With HSE06 hybrid DFT, we obtain for Mg on Hf's site next to Sc on Hf's site in HfO2 (Pca21) (charge 0, spin 1/2, about C1 symmetry, nucleus: Hf with 7 O at 2.03 to 2.26 Å, 4.61 Å from the atom with the most spin) (remark: a lower, rearranged state exists; the electron may be partly the host's own; the isotropic part lacks core polarization) a ¹⁷⁷Hf Fermi contact hyperfine interaction of 4.21 MHz and an axial part (A∥ − A_iso)/2 of the ¹⁷⁷Hf hyperfine tensor of 1.37 MHz.
With PBEsol on HSE06 geometries, we obtain for substitutional Ta on the Hf site next to substitutional Y on the Zr site (Ta_Hf–Y_Zr) in ordered Hf0.5Zr0.5O2 (Pc, monoclinic) (polar orthorhombic phase, Hf and Zr in alternate (001) planes, charge -1, spin 1/2, about C1 symmetry, nucleus: Hf with 7 O at 2.05 to 2.28 Å, 3.79 Å from the atom with the most spin) (remark: hardly checked against measurements for such a metal; the isotropic part lacks core polarization) a ¹⁷⁷Hf Fermi contact hyperfine interaction of 2.74 MHz and an axial part (A∥ − A_iso)/2 of the ¹⁷⁷Hf hyperfine tensor of 0.50 MHz.